PBEsol on r²SCAN geometries run on TiAlN2 [I41/amd], Ag on Ti's site, an ordered alloy (remark: not checked against measurements) finished: solution energy (against bulk Ag and bulk Ti) = 6.64 eV
r²SCAN+rVV10 with HSE06 band edges run on monoclinic As2Se3 [#12], C at an interstitial site (C_{i}) (remark: a lower state may be missing; this method missed its lab check) finished: highest stable charge = 2 e, lowest stable charge = -2 e
DFT (r2SCAN) run on wurtzite Ga0.75Sc0.25N with 4.17% B on the cation sublattice, σ = 0, monodomain, single SQS configuration, Ga34Sc12B2N48 (remark: not checked against measurements) finished: piezoelectric constant e33 = 1.36 C/m², piezoelectric constant e31 = -0.46 C/m², piezoelectric constant e15 = -0.21 C/m², piezoelectric constant e31,f of a clamped film = -1.07 C/m²
PBE0-D3(BJ) run on the gas-phase reaction HfF4(OH2) → HfF4 + H2O (remark: not checked against measurements) finished: bond dissociation enthalpy at 298 K = 67.1 kJ/mol, reaction entropy at 298 K and 1 bar = 118 J/(mol K)
r²SCAN+rVV10//rev-vdW-DF2 run on the reaction Ru(cyclo[C(CHCH3)CHCHCHCHCH])(chd)* → Ru(chd)* + cyclo[C(CHCH3)CHCHCHCHCH]* on Ru(0001), chd: 1,3-cyclohexadiene (remark: the same calculation in rev-vdW-DF2 missed its lab check; close to its periodic image, so may depend on the cell's size; the barrier may be far too high, as the path may not begin at the reactant's lowest pose; no saddle, as the path falls straight to the products) finished: energy of the proposed path's top above the adsorbed reactant = 0.49 eV
optB88-vdW//rev-vdW-DF2 run on reaction Ir(C2H4)2(Cp)* → Ir(cyclo[CCHCHCHCH])(C2H4)2* + H* on Al/Ir-terminated IrAl(110) (remark: this method puts whole depositions too far uphill) finished: reaction energy (each species adsorbed separately) = -1.75 eV
LAK + Landauer transport run on (212) twin boundary in WSi2 with the C11b structure (remark: the same calculation in r2SCAN missed its lab check on pure metals' clean boundaries; sensitive to the cell, as the crystal has few channels) finished: specific resistance = 16.5 fΩ m², mean electron reflection probability = 69.6 %, Landauer conductance per area = 0.04213 ×10¹⁵ S/m²
PBEsol on rescaled r²SCAN geometries run on cubic Cu [#225], substitutional-interstitial Mg-C pair (Mg on the Cu site), supercell size: 108 sites (remark: not checked against measurements) finished: binding energy (of the most stable configuration found, positive if they attract) = 0.143 eV
r²SCAN+rVV10 run on ferroelectric o-phase (Pca21) Hf0.5Zr0.5O2 (001) layer between two grounded W (110) contacts, 8 cation planes thick, ordered alloy, bcc W strained to fit the film, abrupt single-domain model, polarization counted from cubic fluorite, with W in place of all the outermost cations and 1 O added for each outermost cation at its top interface, polarized toward the top interface (remark: not checked against measurements) finished: out-of-plane electric field in the film (negative if it opposes the polarization) = -0.9 MV/cm
transition-state theory on r²SCAN+rVV10 run on pristine W(110), reaction [C2H5O]* + Ru(EtCp)2 → EtCp* + [C2H5O]Ru(EtCp) (Ru(EtCp)2 = bis(ethylcyclopentadienyl)ruthenium) at a full inhibitor layer of ethanol (bound by EtOH → C2H5O* + ½ H2; 6.7 per nm²), A = 1.48 nm², P = 10 Pa (remark: not checked against measurements; an inhibitor lifts off the surface, over an unknown barrier; from a constrained structure, not a true saddle; the final products' energy is unknown; with estimated vibrations) finished: log10 of the net rate per site in s⁻¹, ignoring competing reactions (150 °C) = -54.8, log10 of the net rate per site in s⁻¹, ignoring competing reactions (250 °C) = -44.7, log10 of the net rate per site in s⁻¹, ignoring competing reactions (350 °C) = -37.8
harmonic transition-state theory on optB88-vdW//rev-vdW-DF2 run on H-elimination step cyclo[CH(O)CHCHCHCHCH]* → cyclo[CCHCH(O)CHCHCH]* + H* on an Ir(211) slab (remark: the same calculation in rev-vdW-DF2 missed its lab check on barriers) finished: log10 of the forward rate constant in s⁻¹ (200 °C) = 5.2, log10 of the forward rate constant in s⁻¹ (300 °C) = 6.6, log10 of the forward rate constant in s⁻¹ (400 °C) = 7.6, log10 of the backward rate constant in s⁻¹ (300 °C, per site at unit coverages) = 8.1
r²SCAN+rVV10 run on single Co adatom on one pseudomorphic layer of Ag grown on Mo(110) (remark: not checked against measurements; the clean slab's structure differs between functionals; the added element's arrangement is assumed) finished: hopping diffusion barrier in the easiest direction = 0.286 eV, barrier for exchange with a surface atom = 0.866 eV
HSE06-D3(BJ)//r²SCAN+rVV10 run on hydroxylated m-ZrO2(-111), bridging OH coverage 4.5 nm⁻², reaction [C6H6N]* + Ru(tmm)(CO)3 → [C6H6N]Ru(tmm)(CO)2* + CO (Ru(tmm)(CO)3 = tricarbonyl(trimethylenemethane)ruthenium) at a full inhibitor layer of aniline (bound by aniline + OH* → C6H6N* + H2O; 2.3 per nm²), less one molecule per cell,, 1.33 nm² of surface per supercell (remark: not checked against measurements) finished: reaction energy (from the separated reactants to the adsorbed products) = 0.46 eV
DFT (r2SCAN) run on hexagonal GaN [#186], tin on the nitrogen site at the (10-10) inversion domain boundary (IDB*), in the q = -1 charge state finished: Bader charge of Sn (on the site nearest the fault plane) = -0.68 e, distance from Sn to its nearest atom (on the site nearest the fault plane) = 2.319 Å, Bader charge of Sn (far from the fault) = -0.58 e, distance from Sn to its nearest atom (far from the fault) = 2.329 Å
r²SCAN-D4/SMD//B3LYP-D4 run on Si-N cleavage reaction in silicon nitride wet etching by aqueous HF2⁻ (model cluster Si(NH2)(OH)2-N(SiH3)2), 3 additional explicit H₂O, etchant at 1 mol L⁻¹, associative reaction path (remark: this method missed its lab check; in ωB97M-V/SMD it lies below a neighboring minimum, so is no barrier from that side) finished: Gibbs energy of the third transition state relative to the separated reactants (H transfer, 25 °C) = 16.2 kJ/mol
HSE06-D3(BJ)//r²SCAN+rVV10 run on a-WO3 with 4.1 OH/nm² (W native oxide model), reaction [C2H3O2]* + HfCl4 → Cl* + [C2H3O2]HfCl3 at a full inhibitor layer of acetic acid (bound by AcOH + OH* → C2H3O2* + H2O; 3.4 per nm²), less one molecule per cell,, 1.46 nm² of surface per supercell (remark: not checked against measurements; one patch of a glass that a learned potential made) finished: reaction energy (from the separated reactants to the separated products) = -0.29 eV
r²SCAN+rVV10 run on Hf0.5Zr0.5O2 in the polar orthorhombic Pca2_1 structure doped with Sn at 6.25% of cation sites and containing uncompensated O vacancies at 1.56% of O sites, fully relaxed, single Hf15Zr15Sn2O63 SQS finished: effective coordination number of Sn = 6.0, mean bond length of Sn = 2.202 Å, effective coordination number of Hf = 6.7, mean bond length of Hf = 2.128 Å, effective coordination number of Zr = 6.7, mean bond length of Zr = 2.143 Å
PBEsol ΔSCF on r²SCAN+rVV10 geometries run on pristine TiN (100) facet, Hf atom (in Cl2Hf; bonded to 2 Cl, and to N of the surface) of the adsorbed product of the step HfCl3* → HfCl2* + Cl* (earlier: HfCl4 dissociates at its bond to Cl), surface coverage 0.86 nm⁻² (remark: not checked against measurements; the product may have lower forms; less sure for a transition metal in a compound) finished: core-level Hf 4f7/2 binding-energy shift (relative to Hf bonded to 4 Cl in gaseous HfCl4, after adding the adsorbate-free surface's work function) = -5.95 eV
PBE0-D3(BJ)//ωB97X-D3(BJ) run on Cl-atom loss on electron ionization of gaseous PtCl2(CO) (products: PtCl(CO)⁺ + Cl + 2 e⁻) (remark: not checked against measurements) finished: thermochemical threshold energy at 0 K = 12.43 eV
DFT (r2SCAN) run on cubic RuAl [#221], substitutional W on the Ru sublattice at an anti-phase boundary on (112), R = 1/2[11-1], after in-plane sliding away from the ideal structure (remark: not checked against measurements) finished: segregation energy (on the site nearest the fault plane, negative if bound) = -1.073 eV
transition-state theory on ωB97M-V//PBE0-D3(BJ) run on the gas-phase reaction CoCp(chd) + H2 → CoH(chd) + CpH, chd: 1,3-cyclohexadiene (remark: not checked against measurements; the products need a change of spin; oxidative addition wasn't searched) finished: log10 of the rate per molecule in s⁻¹ under 100 Pa of the co-reactant (200 °C) = -19.3, log10 of the rate per molecule in s⁻¹ under 100 Pa of the co-reactant (300 °C) = -15.3, log10 of the rate per molecule in s⁻¹ under 100 Pa of the co-reactant (400 °C) = -12.5
DFT (r2SCAN) run on V_O–H complex with a single H in low-density a-InGaZnO4 (density 5.24 g/cm³), charge: +1, H–Zn bond: 1.81 Å, H–In bond: 1.97 Å, nearest O to H: 2.79 Å (remark: a learned potential made the glass; this method's wavenumbers just missed their lab check) finished: highest harmonic wavenumber of H = 1188 cm-1, Bader charge of H = -0.45 e
DFT-PBEsol run on tetragonal (P42/nmc) ZrO2 with Ti on 3.12% of the cation sites, stress-free, one quasi-random Zr31TiO64 cell (remark: the same calculation in r2SCAN+rVV10 missed its lab check) finished: mean static permittivity (at fixed strain) = 50.9, lowest principal static permittivity (at fixed strain) = 20.1, middle principal static permittivity (at fixed strain) = 65.7, highest principal static permittivity (at fixed strain) = 67.1
rev-vdW-DF2//r²SCAN+rVV10 run on chlorinated monoclinic HfO2(-111), with 9.2 Cl per nm², reaction Hf(CH3)2* + 2 Cl* → Hf vacancy + HfCl2(CH3)2(g) at a top Hf atom (originally bonded to 4 O and 3 Cl), 1.31 nm² cell (remark: not checked against measurements; includes the strain of a crowded layer; may include a rearrangement of the surface) finished: desorption energy of the etch product = 1.35 eV